{"compound": "kieserite (MgSO4·H2O)", "method": "r2SCAN+rVV10", "crystallographic density Dx [g/cm3]": 2.64, "energy relative to competing phases [meV atom⁻¹]": -26, "cohesive energy [eV atom⁻¹]": 4.49, "experiment": "density 2.57 g/cm³ (monoclinic, 298 K)"}